First-principles data

When TlSrF3 (Pm-3m) (on the lattice of TlYbF3) is calculated with MS1, the median energy of the optical transitions is 8.269 eV. We ran TASK on Rb$_2$PbCd$_2$Se$_4$ (C2/m, #12) (at 4 GPa) and found that its median energy of the optical transitions is 6.004 eV. We ran rev-vdW-DF2 on SnS$_2$O$_8$ (C2/m, #12) and found that its median energy of the optical transitions is 10.19 eV. We ran PBEsol on Rb3CoH6 (Fm-3m) and found that its median energy of the optical transitions is 6.199 eV, its Poisson's ratio (Hill average) is 0.245, its longitudinal speed of sound in a polycrystal is 3.633 km/s, its transverse speed of sound in a polycrystal is 2.111 km/s and its elastic Debye temperature is 283.3 K. We ran PBEsol on double perovskite tricalcium tungstate and found that its median energy of the optical transitions is 7.588 eV. When BaAg2SnSSe3 (Cm) is calculated with r2SCAN, the median energy of the optical transitions is 4.975 eV. We ran HSE06+BSE on SbN$_3$ (R3, #146) and found that its median energy of the optical transitions is 3.899 eV. We ran r2SCAN on TlZnI$_3$ (C2/m, #12) and found that its median energy of the optical transitions is 5.797 eV. We ran r²SCAN+D3(BJ) on gold(III) chloride (P2$_1$/c, #14) and found that its median energy of the optical transitions is 4.522 eV. When Ta$_3$SBr$_7$ (Cm, #8) (+3% uniaxial strain along [010], other dimensions held) is calculated with r²SCAN+D3(BJ), the median energy of the optical transitions is 5.321 eV, the energy relative to the unstrained cell is 7.152 meV/atom and the uniaxial stress, positive in tension is 3.016 GPa. We ran PBEsol on TlPS$_3$ (Immm, #71) and found that its median energy of the optical transitions is 4.936 eV. We ran AM05 on Cs$_2$TlCl$_5$ (I4mm, #107) and found that its median energy of the optical transitions is 8.514 eV. When Ag3PO4 (P-43n) is calculated with r2SCAN, the median energy of the optical transitions is 8.294 eV. We ran HSE06+BSE on silane (C2/c, #15) and found that its median energy of the optical transitions is 6.853 eV. When HfO$_3$ (Cmcm, #63) (+1% biaxial strain in the (010) plane) is calculated with TPSS, the median energy of the optical transitions is 9.485 eV. We ran HSE06+BSE on Hg$_2$Mg$_2$S$_3$Te (Cm, #8) and found that its median energy of the optical transitions is 4.152 eV. We ran PBEsol on KNiO$_6$I (P312, #149) (+2.4% uniaxial strain along [0001]) (remark: doubtful: two programs disagree under PBEsol) and found that its median energy of the optical transitions is 3.397 eV. When cubic perovskite lanthanum aluminate is calculated with r2SCAN, the median energy of the optical transitions is 9.506 eV. When BaZn2As2 (P-3m1) (-2% biaxial strain in the (0001) plane) is calculated with HSE06+BSE, the median energy of the optical transitions is 3.060 eV. When TiZrO$_4$ (C2/m, #12) (-3% uniaxial strain along [001]) is calculated with r2SCAN, the median energy of the optical transitions is 7.382 eV, the energy relative to the unstrained cell is 6.922 meV/atom and the uniaxial stress, positive in tension is -5.242 GPa. When Ca3In2O6 (I4/mmm) is calculated with PBEsol, the median energy of the optical transitions is 6.878 eV. We ran HSE06+BSE on xenon (Fm$\bar{3}$m, #225) and found that its median energy of the optical transitions is 8.269 eV. When C6H12N2S4 (P-1) is calculated with rMGGAC, the median energy of the optical transitions is 5.967 eV. We ran LDA on CaSn2Te3 (P-3m1) and found that its median energy of the optical transitions is 2.398 eV.